Within HSE06 on r2SCAN geometries, an O atom (bonded to 1 In and 2 Zn at 1.87 to 2.09 Å) in non-crystalline In–Ga–Zn oxide with [In]:[Ga]:[Zn] = 1:3:2 (defect-free quenched configuration #5) (remark: such values missed their lab check; a learned potential made the glass) is found to have an oxygen-17 quadrupolar coupling C_Q of 4.69 MHz. Co(Zn) in ZnO (charge +1, spin 2, about Cs symmetry, nucleus: O with 1 Co at 1.89 Å and 3 Zn at 2.02 to 2.03 Å, 1.89 Å from the atom with the most spin, mean of 3 alike) was studied in PBEsol on HSE06 geometries (remark: not a gapped ground state in this method; the sign means little, as η is near 1), where its CQ(¹⁷O) equals 0.62 MHz. MoF₆/fluorinated rutile-TiO₂(110) (F_t 5.2 nm⁻², F_br 5.2 nm⁻²) (0.87 intact molecules per nm²) was studied in rev-vdW-DF2//r2SCAN+rVV10 (remark: not checked against measurements; depends on the slab's thickness; the surface is metastable, as it has a lower form), where its adsorption energy, defined as E(adsorbate/surface) − E(surface) − E(free adsorbate) equals -0.20 eV. gaseous VBr was studied in r2SCAN-D4//PBE0-D3(BJ), where its energy of the broken-symmetry triplet relative to the quintet equals 83.5 kJ/mol. Within transition-state theory on r2SCAN+rVV10, the reaction [C4H9O3P]H* + HfCp(NMe2)3 → [C4H9O3P]Hf(C5H5)(NMe2)2* + HNMe2 (HfCp(NMe2)3 = (cyclopentadienyl)tris(dimethylamido)hafnium) at a full inhibitor layer of butylphosphonic acid (bound by BuPO3H2 → PC4H10O3* + ½ H2; 5.7 per nm²), less one molecule per cell, on clean Ru(0001) (surface cell area 1.57 nm², p = 10 Pa) (remark: not checked against measurements; a spectator ligand has slipped on or left its metal; an unconfirmed saddle; the reference layer relaxed to a lower form; with estimated vibrations) is found to have a log10(k_−1/s⁻¹) for the reverse step at 250 °C of 9.7. Within PBEsol, tetragonal Hf₂Cd (I4/mmm) (r2SCAN-relaxed structure) is found to have a ballistic conductance per unit area across the (001) plane of 0.354 ×10¹⁵ S/m², a ballistic conductance per unit area across the (100) plane of 0.475 ×10¹⁵ S/m², a ballistic conductance per unit area across the (110) plane of 0.523 ×10¹⁵ S/m², a ballistic conductance per unit area across the (101) plane of 0.474 ×10¹⁵ S/m² and a ballistic conductance per unit area across the (111) plane of 0.522 ×10¹⁵ S/m². Within DLPNO-CCSD(T)/CBS//B3LYP-D4 plus ωB97M-V/SMD solvation with no outer waters and a literature proton hydration energy, aqueous-phase dissociation according to [VO₂(H₂O)₄]⁺ ⇄ H⁺ + [VO(OH)₃] + 2 H₂O (remark: the same calculation in ωB97M-V/SMD missed its lab check; the method's mean absolute error on like measurements is 4.4 log units; a large T1 diagnostic) is found to have an acidity constant pK_a at 25 °C of -0.1. Within transition-state theory on r2SCAN+rVV10, the reaction [C5H13O2Si]* + Ru(tmm)(CO)3 → [C5H13O2Si]Ru(tmm)(CO)2* + CO (Ru(tmm)(CO)3 = tricarbonyl(trimethylenemethane)ruthenium) at a full inhibitor layer of trimethoxy(propyl)silane (bound by Si(nPr)(OMe)3 → SiC5H13O2* + CH2O* + ½ H2; 2.0 per nm²) on clean Mo(110) (surface cell area 1.54 nm², p = 10 Pa) (remark: not checked against measurements; from a constrained structure, not a true saddle; with estimated vibrations) is found to have a log10 of the pre-exponential factor for the reaction from the adsorbed state in s⁻¹ at 250 °C of 10.6 and a log10 of the surface reaction rate constant relative to the adsorbed state, k in s⁻¹, T = 250 °C of -7.5. Within RPBE, a 6-atom Mo cluster on bare β-Mo2N(001) (unreacted with the surface) (remark: the same calculation in r2SCAN+rVV10 missed its lab check) is found to have an energy of the heaped or upright form less the flat-lying form of 0.25 eV. Within PBE0-D3(BJ)//ωB97X-D3(BJ), the gas-phase ion-pair formation e⁻ + Ir(EtCp)(cod) → Ir(cod)⁺ + EtCp⁻ + e⁻ (cod: 1,5-cyclooctadiene) (remark: not checked against measurements) is found to have a thermochemical reaction threshold ΔE(0 K) of 9.14 eV. Within r2SCAN on r2SCAN+rVV10 geometries, a B atom (in BCl2; bonded to 2 Cl, and to 2 O of the surface) of reacted BCl3 (split into BCl2 (on Al and O) and Cl (on Al)) on clean (0001)-oriented α-Al₂O₃ surface (surface coverage 0.73 nm⁻²) (remark: other products may be lower) is found to have a net Bader charge of the boron atom in the ground state of 2.20 e, a Bader charge of B with the core hole (hole charge included) of 1.42 e and an extra electrons in the adsorbate's Bader volumes with the core hole relative to the ground state (overestimate of charge transfer) of 0.81. the aqueous oxidation of the Si-P bond of SiH2(OH)-PH2 (a cluster model of phosphorus-doped silicon) by peracetic acid (1 M etchant, +3 explicit H2O, multi-step oxidation) was studied in LC-ωPBE-D3(BJ)/SMD//B3LYP-D4 (remark: this method missed its lab check), where its relative Gibbs energy of the pre-reactive complex (25 °C, separated reactants as zero) equals 16.8 kJ mol⁻¹, its Gibbs energy of the first transition state relative to the separated reactants (P-O forms and O-O breaks, 25 °C) equals 110.4 kJ/mol, its Gibbs energy of the first intermediate relative to the separated reactants (with the bond whole after the oxidant has split, 25 °C) equals -300.4 kJ/mol, its Gibbs free energy of TS2 (Si–O bond formation) relative to the separated reactants at 25 °C equals -282.2 kJ mol⁻¹, its Gibbs energy of the second intermediate relative to the separated reactants (adduct after the oxidant has split, 25 °C) equals -336.0 kJ/mol and its Gibbs energy of the third intermediate relative to the separated reactants (with the bond whole after the oxidant has split, 25 °C) equals -316.0 kJ/mol. Within r2SCAN, the threading screw (c-type) dislocation in AlN (P63mc) (Burgers vector [0001], line along [0001], core structure: double 6 ring, with bonds between like atoms, dipole array with cores 19 Å apart) (remark: not checked against measurements) is found to have a minimum bond angle at the core of 79 deg, a maximum bond angle at the dislocation core of 129 deg, a minimum Voronoi atomic volume deviation from the bulk value in the core region of -3.9 % and a maximum change in atomic Voronoi volume relative to bulk at the dislocation core of 10.4 %. Within r2SCAN+rVV10, (0001)-oriented wurtzite GaN between short-circuited oxygen-terminated RuO₂(101) electrodes (8 cation planes thick, rutile RuO2 strained to fit the film, single domain, planes counted from the interface that the polarization points away from) (remark: not checked against measurements; the electrode is strained by up to 5.2%; an electrode reconstructed; an interface reacted) is found to have an average cation Bader charge in cation layer 7 of 1.61 e and an average cation Bader charge in cation layer 8 of 1.57 e. Within LAK on r2SCAN geometries, an In atom (neighbours O at 2.03, 2.08, 2.16, 2.19 and 2.21 Å; nearest metal Zn at 3.13 Å; 2.21 Å from the defect) at an O vacancy (charge +1; the missing O was bonded to 2 In, 1 Ga and 1 Zn; nearest metals Ga at 1.8 Å, In at 2.2 Å, In at 2.6 Å, Zn at 2.7 Å and Ga at 3.7 Å) in non-crystalline In–Ga–Zn oxide with [In]:[Ga]:[Zn] = 3:1:2 (remark: a learned potential made the glass; it may ionize in a larger cell; this form is never the stable one in HSE06) is found to have a spin-up minus spin-down s-electron count in the atomic PAW sphere of 0.001 electrons, an atomic p spin population (PAW sphere) of 0.001 electrons and a d component of the site-projected spin magnetisation (PAW sphere) of 0.005 electrons. Within TASK on r2SCAN geometries, silicon-doped GaAs (F-43m) with a dopant concentration of 6.9×10²⁰ atoms/cm³ (3.12% of the gallium replaced) (regularly spaced neutral dopants, constrained to the pristine r2SCAN cell, no SO coupling) (remark: not checked against measurements) is found to have a shift with doping of the lowest-lying state of the split conduction band minimum (CBM) of -0.123 eV, a spectral weight of the lowest level formed by splitting of the conduction band edge Ec of 88 %, a shift of the second-lowest split CBM level upon doping of 0.198 eV and an unfolded spectral weight of the second-lowest component of the split conduction band minimum of 11 %. the reaction MoBr₄* + SiI₃* → MoBr₃* + SiBrI₃* on the Si-terminated Mo₃Si(110) surface was studied in r2SCAN+rVV10//rev-vdW-DF2 (remark: the same calculation in rev-vdW-DF2 missed its lab check), where its energy barrier measured from the isolated adsorbed reactants equals 1.00 eV. Within transition-state theory on CCSD(T)//PBE0-D3(BJ), the gas-phase reaction AsCl3 + H2O → AsCl2(OH) + HCl (remark: not checked against measurements; the barrier from the reactants' complex may be much higher) is found to have a common logarithm of the pseudo-unimolecular rate constant in s⁻¹ at 200 °C with the co-reactant at 100 Pa of -5.5, a common logarithm of the pseudo-unimolecular rate constant in s⁻¹ at 300 °C with the co-reactant at 100 Pa of -4.1 and a common logarithm of the pseudo-unimolecular rate constant in s⁻¹ at 400 °C with the co-reactant at 100 Pa of -3.1. The reaction Si-O + H2O → Si-OH + H-O of one molecule with one Si-O bond in amorphous Hf2Si2O5N2 (at one 1.59 Å bond picked as typical, with the attacked Si bonded to 4 O, and the leaving O to 1 Si and 1 Hf at an angle of 129° to the bond) was studied in r2SCAN+rVV10 (remark: a learned potential made the glass; other bonds change too; the attacked bond doesn't fully break), where its ZPE-corrected minus uncorrected reaction energy (both measured from the free gas and the empty glass) equals 0.15 eV. the Be–Pb pair (neutral atoms, isolated) (lowest-energy state found, classical scattering from the repulsive branch, as a function of c.m. collision energy) was studied in scalar-relativistic r2SCAN (remark: not checked against measurements), where its momentum transfer cross-section σmt at a collision energy of 100 eV equals 2.75 Å², its momentum transfer cross-section σmt at a collision energy of 300 eV equals 1.53 Å², its momentum transfer cross-section σmt at a collision energy of 1000 eV equals 0.698 Å² and its momentum transfer cross-section σmt at a collision energy of 3000 eV equals 0.304 Å². Within PBEsol, the step along [011] on the (100) surface of Pb (Fm-3m) (unreconstructed, one layer high, from the vicinal (9 -1 1) surface with terraces 15.7 Å wide) (remark: the same calculation in r2SCAN+rVV10 missed its lab check; not converged with the slab's thickness or the k-mesh) is found to have a step formation energy E_step per unit cell along the step of 63 meV and a step formation energy β per unit length of 18.1 meV/Å. Within r2SCAN+rVV10, layered hexagonal (held flat) Al0.83Sc0.17N with Lu on 12.5% of the cation sites (stress-free, one quasi-random Al34Sc8Lu6N48 cell) is found to have an effective coordination number around N of 4.4 and an average length of bonds to N of 2.011 angstrom. Within PBEsol, Sb(Si) in β-Si₃N₄ (q = -1, Sb displaced from the lattice site on relaxation, similar to a vacancy–interstitial complex) (remark: its small supercell probably lowers the symmetry) is found to have an on-site spring constant k_min of antimony in the most compliant direction of 15.2 eV/Å², a Sb self-force constant in the principal direction of intermediate stiffness of 18.2 eV/Å² and a maximum principal value of the onsite force-constant tensor Φii of the antimony atom of 28.6 eV/Å². As measured, Ni31Si12 (P321) has a formation enthalpy of -1850 kJ/mol. Within optB88-vdW//rev-vdW-DF2, γ-Ni₃₁Si₁₂ is found to have a formation energy per atom of -0.42 eV/atom.